Computed values

hydroxylated (101) face of α-cristobalite SiO2 with 4.9 OH nm⁻² present as single silanols, band of the symmetric C-H stretch of CH3 bonded to C (2 modes per cell) at the reacting site after the step O-SiMe3* + AlMe2(OiPr) → O-AlMe(OiPr)* + SiMe4 (earlier: SiMe3(NMe2) binds at O-H and loses NMe2 as HNMe2), 1.6 nm² cell by GGA-PBEsol (remark: not checked against measurements; the product may have lower forms) => integrated IR absorption intensity per cell, polarised along the surface normal 5.0 km/mol